At the r²SCAN level, Ti2AgSn intermetallic (P4/mmm, No. 123) shows a NN Ag–Sn separation of 2.91 Å and a shortest Ti–Ti bond length of 2.91 Å.
At the r²SCAN level, Ba3Cu2P4 (barium copper phosphide) (C2/m, No. 12) shows a NN Cu–P separation of 2.31 Å, a NN Ba–Cu separation of 3.26 Å and a NN Ba–P separation of 3.28 Å.
At the r²SCAN+U level, AcUZrO6 (actinium uranium zirconium oxide) (P-31c, No. 163) shows a NN Zr–O separation of 2.11 Å, a NN U–O separation of 2.15 Å and a NN Ac–O separation of 2.56 Å.
According to r²SCAN+rVV10, C20H20CuN10O8 (P-1, No. 2) has a NN O–H separation of 1.00 Å, a NN N–H separation of 1.03 Å, a NN C–H separation of 1.07 Å, a NN C–N separation of 1.16 Å, a NN O–N separation of 1.24 Å and a NN C–O separation of 1.35 Å.
At the r²SCAN+rVV10 level, Ag5CuCl8 (silver copper chloride) (I-4, No. 82) shows a NN Cu–Cl separation of 2.28 Å and a NN Ag–Cl separation of 2.58 Å.
According to r²SCAN, Hf2ZrRh4Si4 (Immm) has a NN Rh–Si separation of 2.36 Å, a NN Hf–Si separation of 2.80 Å and a NN Zr–Si separation of 2.84 Å.
According to r²SCAN+rVV10, Sc2OI3 (C2/m, No. 12) has a NN Sc–O separation of 2.06 Å and a NN Sc–I separation of 2.88 Å.
At the r²SCAN+rVV10 level, KNp2S4 (P2/m) shows a NN Np–S separation of 2.72 Å and a NN K–S separation of 3.22 Å.
At the r²SCAN level, Zr2CuSb (zirconium copper antimonide) (P21/m, No. 11) shows a NN Cu–Sb separation of 2.58 Å and a NN Zr–Cu separation of 2.75 Å.
According to r²SCAN, ZrTiSn intermetallic (Pnma, No. 62) has a NN Ti–Sn separation of 2.80 Å and a NN Zr–Sn separation of 2.95 Å.
According to r²SCAN+rVV10, GdTl2P2S7 (C2/m, No. 12) has a NN P–S separation of 2.00 Å, a NN Gd–S separation of 2.79 Å and a NN Tl–S separation of 3.10 Å.
At the r²SCAN level, V2BaTeO8 (C2/m, No. 12) shows a NN V–O separation of 1.65 Å, a NN Te–O separation of 2.10 Å and a NN Ba–O separation of 2.75 Å.
At the r²SCAN level, NbV2Ru3 intermetallic (Pmma, No. 51) shows a shortest V–V bond length of 2.51 Å and a NN Nb–Ru separation of 2.60 Å.
According to r²SCAN, CoIrSi (cobalt iridium silicide) (P4/nmm, No. 129) has a NN Co–Si separation of 2.32 Å and a NN Ir–Si separation of 2.34 Å.
At the r²SCAN+rVV10 level, C8H6Mn2O6S3 (P21/m, No. 11) shows a NN H–C separation of 1.09 Å, a NN C–O separation of 1.15 Å, a NN Mn–C separation of 1.78 Å, a NN C–S separation of 1.80 Å and a shortest S–S bond length of 2.05 Å.
According to r²SCAN, Ni6InSi (P4/mmm) has a shortest Ni–Ni bond length of 2.41 Å, a NN Ni–Si separation of 2.41 Å and a NN Ni–In separation of 2.55 Å.
According to r²SCAN+rVV10, HgIn4Te3 (mercury indium telluride) (Pmn21, No. 31) has a NN Hg–In separation of 2.69 Å and a NN In–Te separation of 2.92 Å.
According to r²SCAN, Fe3CuSb12 (iron copper antimonide) (R-3, No. 148) has a NN Fe–Sb separation of 2.53 Å and a NN Cu–Sb separation of 2.65 Å.
At the r²SCAN level, La3Mn4Sn4 intermetallic (Immm, No. 71) shows a shortest Mn–Mn bond length of 2.79 Å, a NN Mn–Sn separation of 2.80 Å and a NN La–Sn separation of 3.29 Å.
At the r²SCAN+U level, TlNp2F8 (thallium neptunium fluoride) (C2/m, No. 12) shows a NN Np–F separation of 2.32 Å and a NN Tl–F separation of 2.90 Å.
According to r²SCAN, Sc3AgO (Cmcm) has a NN Sc–O separation of 2.25 Å and a NN Sc–Ag separation of 2.84 Å.
At the r²SCAN+U level, KTlPuBr6 (potassium thallium plutonium bromide) (P-31c, No. 163) shows a NN Pu–Br separation of 2.77 Å, a NN K–Br separation of 3.29 Å and a NN Tl–Br separation of 3.33 Å.
According to r²SCAN+rVV10, C10H12S4 (P-1, No. 2) has a NN C–H separation of 1.09 Å, a shortest C–C bond length of 1.34 Å and a NN C–S separation of 1.74 Å.
According to r²SCAN, Ru2TaIn intermetallic (P4/mmm, No. 123) has a NN Ru–In separation of 2.74 Å and a NN Ru–Ta separation of 2.74 Å.